According to DFT-r2SCAN, WCr3 (space group P4/mmm, No. 123) has an avg. Bader charge (W) of -0.60 e and an avg. Bader charge (Cr) of 0.20 e.
At the r2SCAN shifted to the HSE06 gap level, SmCuTeS (space group Pbca, No. 61) shows a static refractive index n(0) of 3.21, an ion-clamped dielectric constant of 10.3, a real part of the complex refractive index at 589 nm of 3.65, a long-wavelength birefringence of 0.032, a birefringence at 589 nm of 0.159 and an energy at which direct absorption first reaches 1 per micrometre of 0.94 eV.